| crystal | space group | theory | remark | net magnetic moment [μB/atom] |
|---|---|---|---|---|
| T2-Al₂MgC₂ | No. 164 | r2SCAN+rVV10 | - | 0.00 |
| Mo₂SeS₃ | No. 156 | r2SCAN+rVV10 | - | 0.00 |
| Sc2Zr | C2/m | DFT (r2SCAN) | the magnetic order is undecided | 0.20 |
| Lu₃C₂Bi | No. 194 | DFT (r2SCAN) | - | 0.00 |